Calculated properties

When Fe substituting for Mo in MoP (space group P3m1) (1 in 18) is calculated with DFT-r2SCAN, the density of states within about 0.4 eV of the Fermi level is 0.387 states/eV per atom, the spin polarisation near the Fermi level is -3.68 %, the net spin moment of the cell is 1.828 μB and the largest spin moment on one atom is 2.342 μB.
When V_{Hf}× (site 2 of 2) in GaZnHf₄N₂ (space group P6̄m2) (32-atom supercell) is calculated with DFT-PBEsol, the density of states within about 0.4 eV of the Fermi level is 0.383 states/eV per atom.
When Al_{Fe} in Ga₅Fe (space group I4/mcm) (on 1 of 8 sublattice sites) is calculated with r2SCAN+rVV10, the density of states within about 0.4 eV of the Fermi level is 0.393 states/eV per atom, the spin polarisation near the Fermi level is -35.63 % and the largest spin moment on one atom is 1.905 μB.
We ran DFT-HSE06 on V_{As}× in Pd₂Sc₅As (space group Fmmm) (32-atom supercell) and found that its density of states within about 0.4 eV of the Fermi level is 0.561 states/eV per atom.
We ran HSEsol on V_{Y}× in Pt₄YCa₃ (space group I4/mmm) (32-atom supercell) and found that its density of states within about 0.4 eV of the Fermi level is 0.210 states/eV per atom.
We ran DFT-PBEsol on Te_{Pd}× (site 1 of 5) in Pd₁₄CrTe (space group P4/mmm) (32-atom supercell) and found that its density of states within about 0.4 eV of the Fermi level is 1.101 states/eV per atom, its spin polarisation near the Fermi level is 18.60 % and its largest spin moment on one atom is 2.923 μB.
We ran DFT-HSE06 on Nb (space group Im-3m) and found that its density of states within about 0.4 eV of the Fermi level is 1.234 states/eV per atom.
We ran DFT-HSE06 on Ir₅TaHf₂ (space group Pbam) and found that its density of states within about 0.4 eV of the Fermi level is 0.321 states/eV per atom.
When InNiCoZr (space group F4̄3m) is calculated with DFT (LDA), the density of states within about 0.4 eV of the Fermi level is 0.842 states/eV per atom, the spin polarisation near the Fermi level is -5.05 % and the largest spin moment on one atom is 0.370 μB.
When a neutral Co vacancy in TiCo2Cu (space group P4/mmm) (32-atom cell) is calculated with DFT-r2SCAN (remark: doubtful), the density of states within about 0.4 eV of the Fermi level is 0.501 states/eV per atom, the spin polarisation near the Fermi level is -56.87 %, the net spin moment of the cell is 5.921 μB and the largest spin moment on one atom is 1.310 μB.
When Cd_{Zn} in InZnPt₂Sr (space group I4̄m2) (on 1 of 5 sublattice sites) is calculated with DFT-PBEsol, the density of states within about 0.4 eV of the Fermi level is 0.431 states/eV per atom.
We ran DFT-r2SCAN on InSrB₂O₆ (space group R3̄) and found that its density of states within about 0.4 eV of the Fermi level is 0.451 states/eV per atom.